Task: estimate the LAK + Landauer transport result for O at the Σ19 (116)[1-10] symmetric tilt grain boundary in bcc W (interstitial, 1.62 solute atoms per nm²) (remark: the same calculation in r2SCAN missed its lab check on pure metals' clean boundaries; the functionals differ widely on the added resistance; may not be converged).
Answer: solute-induced increase in specific grain boundary resistance -0.070 fΩ m², RA 1.50 fΩ m², average probability of electron reflection 53.7 % and area-normalized Landauer conductance 0.3581 ×10¹⁵ S/m²

Q: What does PBEsol + Landauer transport give for substitutional W on Al sites at the Σ3 (111)[1-10] STGB in CsCl-structured RuAl (3.24 solutes per nm² of boundary) (remark: the same calculation in r2SCAN missed its lab check on pure metals' clean boundaries; the solute hardly binds there; the solute's site lies off the boundary plane; the functionals differ widely on the added resistance; may not be converged)?
A: The solute-induced increase in specific grain boundary resistance is -0.010 fΩ m², the RA is 1.49 fΩ m², the average probability of electron reflection is 67.3 % and the area-normalized Landauer conductance is 0.4528 ×10¹⁵ S/m².